Calculated properties

K₂TcCl₆ (potassium hexachlorotechnetate(IV)), (111)-oriented slab, t ≈ 11 Å, outermost K atoms replaced with Cs; DFT (LDA); calculated VBM–CBM gap: 0.00 eV
CaGa₄O₇ [C2/c], substitutional lead on the gallium site (PbGa) (site 2 of 2), 1-in-8 replacement; OFR2 (remark: doubtful: it includes the strain energy of another functional's geometry); substitution energy: 3.51 eV
TiNbAu [P4/nmm]; PBEsol+DMFT; calculated VBM–CBM gap: 0.00 eV
Be₄Sn₄P₄Bi₃Sb [P1]; hybrid DFT (HSE06); calculated VBM–CBM gap: 0.44 eV
NaTlCl₄ [I4₁/a]; PET-OMAD-S (machine-learned potential); average volume per atom: 26.3 Å3/atom
HBiSe2O6 [Cmc21]; rVV10; hole effective mass (harmonic mean over directions): 1.963 m₀
MgZrN₂, (001)-oriented slab, approximately 11 Å in thickness, {11-20}-oriented in the parent hexagonal frame, calcium in place of the outermost magnesium; hybrid DFT (HSE06); calculated VBM–CBM gap: 2.13 eV
Zr₆RhAs₂ [P31m], neutral zirconium vacancy (VZr) (14-fold site), 27 atoms per supercell; vdW-DF2; density of states within about 0.4 eV of the Fermi energy: 0.845 states/eV per atom
CsRbSnI6 [F-43m], Fe substituting for Sn, 1 in 4; SevenNet-0 (machine-learned potential); substitution energy: 1.41 eV
ordered Sn₀.₂₅Si₀.₇₅O₂ [P3]; WC (remark: doubtful: it includes the strain energy of another functional's geometry); ΔH_mix relative to SiO₂ (P6322) and SnO₂ (P6322): 9.378 meV per atom
NaCu₄S₄ [P3̄m1], neutral sodium vacancy (VNa), 36 atoms per supercell; DFT (r2SCAN); average outward displacement of the defect's nearest neighbors: -0.031 angstrom; maximum host-atom displacement Δr_max: 0.086 angstrom
Sc₃Cu₂(101) surface [P4/mmm], film thickness 12.6 Å; hybrid DFT (HSE06) (remark: doubtful: it includes the strain energy of another functional's geometry); surface formation energy: 1.47 J/m2